Computed values

According to rev-vdW-DF2, the CHCNH2 adsorbate on Co(0001) has a shortest bond from adsorbate C to surface Co of 2.00 Å, a C-H bond length within the adsorbate of 1.10 Å, a C-C bond length within the adsorbate of 1.42 Å, a C-N bond length within the adsorbate of 1.37 Å and a longest N-H bond length within the adsorbate of 1.02 Å.